Q: What does r2SCAN give for Hf on Zr's site next to Hf on Zr's site in monoclinic ZrO2 in P21/c (charge 0, atom: O with 2 Hf at 2.14 to 2.25 Å and 2 Zr at 2.17 to 2.28 Å, 2.1 Å from the defect)?
A: The Bader charge of O (ground state) is -1.36 e and the change in the Bader charge of O (from the perfect crystal) is 0.00 e.

Q: What does r2SCAN on r2SCAN+rVV10 geometries give for a surface O atom (bonded to H and 2 La, and to Al of the adsorbate; donating an H bond to O; 0.2 Å above the adsorbate-free surface's top heavy atom) beside the adsorbed product of the step O-H* + AlMe2Cl → O-AlMeCl* + CH4 on hydroxylated hexagonal La2O3(0001) (10.0 OH/nm²) (surface concentration Γ = 0.83 nm⁻²) (remark: one of several forms of this termination; the surface is metastable, as it has a lower form; the product may have lower forms)?
A: The Bader charge of O (ground state) is -1.49 e.

Q: What does r2SCAN on r2SCAN+rVV10 geometries give for a surface O atom (bonded to H and 2 Hf, and to Ta of the adsorbate; 2.4 Å below the adsorbate-free surface's top heavy atom) beside intact adsorbed TaF5 on amorphous HfO2 with 6.7 OH per nm² (coverage 0.84 per nm²) (remark: one small patch, and a learned potential made the glass)?
A: The Bader charge of O (ground state) is -1.31 e and the Bader charge of O (with the core hole, counting its charge) is -0.85 e.

Task: estimate the r2SCAN result for Ca on Ga's site next to Ge on Ga's site in beta-Ga2O3 in C2/m (charge 0, on the Ga site with 6 O at 1.94 to 2.07 Å and the Ga site with 4 O at 1.84 to 1.87 Å).
Answer: Bader charge of O (one atom 2.9 Å from the defect's centre) -1.29 e, Bader charge of O (one atom 3.0 Å from the defect's centre) -1.30 e, Bader charge of O (mean over 2 atoms 3.4 Å from the defect's centre) -1.32 e, Bader charge of O (one atom 3.8 Å from the defect's centre) -1.33 e, Bader charge of Ga (one atom 4.1 Å from the defect's centre) 1.91 e and Bader charge of Ga (one atom 4.2 Å from the defect's centre) 2.00 e

Q: What does r2SCAN on r2SCAN+rVV10 geometries give for an O atom (in C3H9O5Si; bonded to O and Si) of the adsorbed product of the step O-SiMe(OMe)2* + O3 → O-Si(OMe)2(OOOMe)* (earlier: SiMe(OMe)3 binds at O-H and loses OMe as MeOH) on α-cristobalite SiO2(101) with 4.9 single silanols per nm² (coverage 0.61 per nm²) (remark: the product may have lower forms; less sure, as electrons probably drifted into a level that the hole pulls down)?
A: The Bader charge of O (with the core hole, counting its charge) is -0.52 e and the adsorbate's gain of Bader electrons with the core hole (which overstates the charge transfer) is 0.09.

Task: estimate the r2SCAN result for Zr on Y's site next to Zr on Y's site in cubic Y2O3 in Ia-3 (charge 0, on the Y site with 6 O at 2.25 to 2.33 Å, atom: O with 2 Zr at 2.15 Å and 2 Y at 2.26 to 2.33 Å, 2.2 Å from the defect).
Answer: Bader charge of O (ground state) -1.42 e and change in the Bader charge of O (from the perfect crystal) 0.05 e